Calculated properties

1. La3AgSnS7 [P63]: BSE on r2SCAN linear dichroism at the S 1s absorption edge 0.04 Mb, BSE depth of the lowest-energy S K-edge XAS peak below the CBM 1.0 eV
2. rock-salt scandium monoselenide: r2SCAN 555 nm reflectivity contrast between light polarizations 0 points
3. AlYGeO5 [Pbam]: an independent-particle absorption spectrum (r2SCAN, shifted to HSE06's gap) computed absorption onset offset E_onset − E_g 0.12 eV, 589 nm birefringence 0.023
4. orthorhombic lanthanum gallate: a photodiode's simulation (drift-diffusion, with HSE06's gap and AMSET on r2SCAN's bands) efficiency-bandwidth product 0.00 GHz, photodiode quantum efficiency (QE) at 266 nm 0.00 %
5. Mo2YSbO9 [C2/c]: r2SCAN+rVV10 mean atomic volume 15.2 A^3/atom
6. Hf3Fe8Ga [P3m1], double counting: fixed, bands: r2scan, kelvin: 600, wavelength: 5000: r2SCAN+DMFT at 600 K with a fixed double counting, paramagnetic, from the conductivity under 0.5 eV plasma energy ħω_p from σ_1(ω) below 0.5 eV in dynamical mean-field theory 4.19 eV
7. Mn5Na4O12 [C2]: r2SCAN shear elastic modulus 44 GPa, Young's modulus 115 GPa
8. strontium aluminum tantalate [P4/mmm], gap: own, wavelength: 589, thickness: 500: r2SCAN with independent particles and r2SCAN0's gap, at 589 nm sub-direct-gap refractive index n(589 nm) 1.948, Δn at 589 nm (for hν < direct E_g) 0.056